Simulation summary

Crystal	Space group	System	Theory	Remark	Result
tetragonal PbSi₅C₆	#115	-	r²SCAN	-	softest optical mode frequency at q = 0 (negative if unstable) 97.77 cm⁻¹; average lattice thermal conductivity at room temperature 131.1 W/mK; in-plane (⊥ c) lattice thermal conductivity at room temperature 180.4 W/mK; mean phonon thermal conductivity κph at room temperature, excluding phonon-isotope scattering 143.3 W/mK
monoclinic V₂Al₃	#12	-	r²SCAN	-	volume per atom 14.3 Å3/atom
hexagonal LiCaP	#194	-	TPSS	-	enthalpy of formation -1.11 eV/atom
rhombohedral ZnCd₄S₂Se₃	#160	(0001) plane strained biaxially by +2%	LDA	-	energy relative to the unstrained structure 5.451 meV/atom; mean in-plane normal stress in the tension-positive convention 1.874 GPa
monoclinic Cu₂CdSiSe₂Te₂	#5	-	GGA-PBEsol	-	bulk modulus B 62 GPa
hexagonal YIr₂Al₃	#191	-	r²SCAN	-	ab-plane electron-phonon resistivity at room temperature 42.05 μΩ-cm; phonon resistivity ρph parallel to c at room temperature 11.09 μΩ-cm; EPC constant λ 0.677; electronic MFP λe (T = 300 K) 7.049 nm
tetragonal CaInN	#129	-	PET-MAD-S 1.6 (machine-learned potential)	-	bulk modulus B 74 GPa
LaFClI	R3m	+0.75% biaxial strain in the (0001) plane	PBEsol+D3	-	energy relative to the unstrained structure 1.171 meV/atom; mean in-plane normal stress in the tension-positive convention 0.961 GPa
trigonal GaAlTeS	#156	-	LDA	without LO-TO splitting	highest-frequency Γ mode without LO–TO splitting 402 cm⁻¹
cubic Pd₂LiSn	#225	-	r²SCAN	-	density of states within about 0.2 eV of the Fermi energy 0.375 states/eV per atom; average electron speed at the Fermi level 9.267 10⁵ m/s
orthorhombic Ba₂SrMg	#65	-	r²SCAN	-	density of states within about 0.4 eV of the Fermi energy 1.193 states/eV per atom
chalcopyrite CdGeAs2	I-42d	+3.6% shear strain between [001] and [110]	GGA-PBEsol	-	softest optical mode frequency at q = 0 (negative if unstable) 40.93 cm⁻¹